Simulation summary

compound  space group  case  theory  remark  result
zinc-blende GaP  F-43m  vacancy of P, charge 0, spin 1/2, about Cs symmetry, nucleus: P with 4 Ga at 2.35 to 2.38 Å, 4.57 Å from the atom with the most spin, mean of 2 alike  r²SCAN on HSE06 geometries  this charge is never the stable one  N↑ − N↓ in the atom's Voronoi cell 0.041 electrons
TiN(111) terminated by a full O overlayer where the next N plane would sit, with one H per three O  -  reaction O-[C5H13O2Si]* + MoCl5 → O-MoCl4* + [C5H13O2Si]Cl at a full inhibitor layer of trimethoxy(propyl)silane (bound by Si(nPr)(OMe)3 + H* → SiC5H13O2* + CH4O; 1.8 per nm²), surface cell area 1.62 nm², p = 10 Pa  transition-state theory on rev-vdW-DF2//r²SCAN+rVV10  not checked against measurements; each molecule is taken to wait as the bound ion; the adsorbed precursor is ionized, so this holds only at about one per cell; with estimated vibrations  log10(net TOF / s⁻¹) at 250 °C, without competing reactions -9.6; log10(net TOF / s⁻¹) at 400 °C, without competing reactions -7.0; log10(net TOF / s⁻¹) at 550 °C, without competing reactions -5.6
reaction Si2H6* + I* → SiH3SiH2* + HI* on Si-terminated ZrSi2(021) (axes c < a < b)  -  -  harmonic transition-state theory on rev-vdW-DF2  this method missed its lab check on barriers; the path may rise further; only an estimate, as no saddle converged  common logarithm of the rate constant of the back reaction in s⁻¹ per site, at 300 °C and unit coverages 8.9
F⁻-mediated splitting of Al(OH)F(H2O)-OAl(OH)2(H2O) (Al2O3 model cluster) at its Al–O bond under aqueous conditions  -  3 additional explicit water molecules, 1 M etchant, pathway in which the metal first binds the incoming group  LC-ωPBE-D3(BJ)/SMD//B3LYP-D4  this method missed its lab check; includes the metal's uptake of water; the metal may hold too few waters; forms with a further bridge, which can be much lower, were left out  free energy of the pre-reaction complex with respect to the isolated reactants at 25 °C 0.6 kJ/mol; activation free energy ΔG‡ from the isolated reactants to TS1 at 25 °C (H transfer with formation of the Al-F bond) 10.3 kJ/mol; Gibbs free energy of the intermediate (bond intact, new non-water ligand on the metal) relative to the separated reactants at 25 °C -30.7 kJ/mol; Gibbs free energy change ΔG on going from the separated reactants to the second TS (Al–O scission) at 25 °C -5.1 kJ/mol; Gibbs free energy of the product complex relative to the separated reactants at 25 °C -18.7 kJ/mol